Task: estimate the r2SCAN+U result for LiUF₅ (I4₁/a, no. 88).
Answer: bulk elastic modulus 82 GPa

Q: What does r2SCAN+rVV10 give for FrHBr₂ (C2/c, no. 15)?
A: The effective electron mass at 6° to the [101̄] direction is 0.41 m_e and the electron mass transverse to that direction is 0.38 m_e.

Task: estimate the DFT (r2SCAN) result for HfAuZn (P6̄2m, no. 189).
Answer: spectral reflectance R(λ) at 450 nm 51 %, spectral reflectance R(λ) at 550 nm 58 %, spectral reflectance R(λ) at 633 nm 58 % and spectral reflectance R(λ) at 650 nm 58 %

Q: What does r2SCAN+rVV10 give for CsCeSnS4 (P21/m)?
A: The electron effective mass m_n* (density of states) is 23 m_e, the N_c at 300 K is 2.7e+21 cm⁻³, the CB1–CB2 separation within the CBM spin channel is 0.00 eV, the density of states effective mass of holes is 21 m_e, the effective valence band density of states (300 K) is 2.3e+21 cm⁻³ and the VB1–VB2 splitting in the spin channel of the VBM is 0.01 eV.

Task: estimate the DFT (r2SCAN) result for CaPt₆Al₁₂ (R3̄m, no. 166).
Answer: DOS at E_F with SOC 0.16 per eV per atom and cohesion energy calculated with SO coupling 4.87 eV/atom

Task: estimate the DFT (r2SCAN) result for Sr₂RhCu₃Ge₄ (P4̄m2, no. 115).
Answer: spectral reflectance R(λ) at 450 nm 41 %, spectral reflectance R(λ) at 550 nm 59 %, spectral reflectance R(λ) at 633 nm 67 % and spectral reflectance R(λ) at 650 nm 68 %

Task: estimate the r2SCAN+U result for KCrMo₂O₈ (P3̄m1, no. 164).
Answer: average Bader charge of K 0.89 e, average Bader charge of Cr 2.01 e, average Bader charge of Mo 2.78 e and average Bader charge of O -1.06 e

Task: estimate the r2SCAN+rVV10 result for Tl₂Mg(CO₃)₂ (R3̄, no. 148).
Answer: volume 14.3 A^3/atom

Q: What does DFT (r2SCAN) give for FrZn2F6 (P-31m)?
A: The DOS at E_F with SOC is 0.53 per eV per atom.

Task: estimate the DFT (r2SCAN) result for Ba₃ScIrO₆ (R3̄c, no. 167).
Answer: average Bader charge of Ba 1.53 e, average Bader charge of Sc 2.00 e, average Bader charge of Ir 1.25 e and average Bader charge of O -1.31 e

Task: estimate the DFT (r2SCAN) result for Ba₆PtAu₅ (Cmmm, no. 65).
Answer: volume 31.0 A^3/atom

Q: What does DFT (r2SCAN) give for Ca₂Cu₂Zn (Immm, no. 71)?
A: The Im ε_inter at ħω = 3 eV is 4.4 and the Im ε_inter at ħω = 5 eV is 4.0.

Q: What does r2SCAN with spin–orbit coupling give for CdGeO₃ perovskite?
A: The VB spin splitting is 0.00 meV, the coefficient α of the SOC-induced valence-band spin splitting is 0.00 eV Å, the conduction-band spin splitting is 0.00 meV and the spin-splitting strength α in the conduction band is 0.00 eV Å.

Task: estimate the DFT (r2SCAN) result for TiPd₄Zn₂Ga (P4/mmm, no. 123).
Answer: n(Ti 3d) per atom summed over filled states 2.8, occupied Ti 3d band center relative to the Fermi level -2.40 eV, n(Pd 4d) per atom summed over filled states 9.4, occupied Pd 4d band center relative to the Fermi level -3.75 eV, n(Zn 3d) per atom summed over filled states 10 and occupied Zn 3d band center relative to the Fermi level -7.59 eV

Q: What does DFT (r2SCAN) give for TiMoIr₆ (P6̄m2, no. 187)?
A: The lightness (L*) is 83, the a* coordinate in CIELAB color space is -1, the b* is -2 and the CIE 1976 a,b chroma is 2.

Task: estimate the r2SCAN+U result for Bi₄Mn₃ScO₁₂ (C2, no. 5).
Answer: closest Mn–O contact distance 1.92 Å, closest Sc–O contact distance 2.03 Å and closest Bi–O contact distance 2.17 Å

Task: estimate the DFT (r2SCAN) result for SrNiRhGa₂ (I4̄m2, no. 119).
Answer: lightness (L*) 79, a* coordinate in CIELAB color space 1, b* 5 and CIE 1976 a,b chroma 5

Q: What does r2SCAN+rVV10 give for Rb₄OCl (C2/c, no. 15)?
A: The formation energy from the elements is -1.27 eV/atom.

Q: What does DFT (r2SCAN) give for Mg₃RuPd₂Ga₃ (P6̄2m, no. 189)?
A: The Ga-site V_zz is -7.47 ×10²¹ V/m², the EFG asymmetry (Ga) is 0.12, the size of the Ga NMR quadrupolar coupling C_Q is 30.9 MHz and the maximum gallium nuclear quadrupole resonance (NQR) frequency is 15.5 MHz.

Task: estimate the DFT (r2SCAN) result for HfCoRhAl (F-43m).
Answer: lightness (L*) 73, a* coordinate in CIELAB color space -2, b* 0.00 and CIE 1976 a,b chroma 2

Q: What does hybrid DFT (HSE06) give for K₂Dy(CO₃)(PO₄) (P2₁/m, no. 11) (remark: 4f levels left out)?
A: The calculated band gap E_g is 6.23 eV.

Task: estimate the DFT (r2SCAN) result for Ni₈SiP₂ (Immm, no. 71).
Answer: volume 10.7 A^3/atom

Task: estimate the DFT (r2SCAN) result for Sc2Co3Sn (P63/mmc).
Answer: net magnetization 0.60 Bohr magnetons per atom

Q: What does DFT (r2SCAN) give for K2CeW3O12 (R-3m)?
A: The m_h (∥ ab) is 4.2 m_e and the c-axis hole effective mass is 1.5 m_e.

Q: What does DFT (r2SCAN) give for Rb₈Au₂HgO (P1̄, no. 2)?
A: The DOS at E_F with SOC is 0.31 per eV per atom.

Task: estimate the DFT (r2SCAN) result for La2B3C2 (P2/m).
Answer: volume-normalised absorption cross-section of a small spherical particle in water over 400–700 nm 18 μm²/μm³ and volume-normalised absorption cross-section of a small spherical particle in water over 700–1350 nm 7.9 μm²/μm³

Q: What does r2SCAN+U give for Cs₂UF₆ (Immm, no. 71)?
A: The average QTAIM atomic volume of Cs is 35.2 Å3, the average QTAIM atomic volume of U is 16.5 Å3 and the average QTAIM atomic volume of F is 15.8 Å3.

Task: estimate the DFT (r2SCAN) result for Mg₄Pd₃Ag (R3̄m, no. 166).
Answer: Drude plasma energy ħΩ_p 7.54 eV, rms Fermi velocity ⟨v_F²⟩^(1/2) 10.3 ×10⁵ m/s, ρ_0λ product 9.18 ×10⁻¹⁶ Ω m², minimum plasma frequency 7.27 eV, ω_p,max 7.67 eV and ρλ along the most favorable axis 8.96 ×10⁻¹⁶ Ω m²

Q: What does r2SCAN+rVV10 give for GaGeAt (Cmcm, no. 63)?
A: The average QTAIM atomic volume of Ga is 19.8 Å3, the average QTAIM atomic volume of Ge is 25.2 Å3 and the average QTAIM atomic volume of At is 48.3 Å3.

Task: estimate the r2SCAN+rVV10 result for C6H7BrN2O3Pb (P21/c).
Answer: hole effective mass along b 1.2 m_e, hole effective mass along the a axis 1.3 m_e and hole effective mass perpendicular to the ab plane 4.4 m_e

Q: What does r2SCAN+rVV10 give for Cs₄SnSiSe₆ (Cm, no. 8)?
A: The closest Si–Se contact distance is 2.22 Å, the closest Sn–Se contact distance is 2.46 Å and the closest Cs–Se contact distance is 3.48 Å.

Q: What does DFT (r2SCAN) give for AgPtGaO4 (Imma)?
A: The bandgap pressure coefficient α_P is -1.3 meV/GPa, the calculated volume deformation potential of the band gap a_V is 0.22 eV, the calculated dE_g^dir/d ln V is -2.12 eV and the hydrostatic bulk modulus is 161 GPa.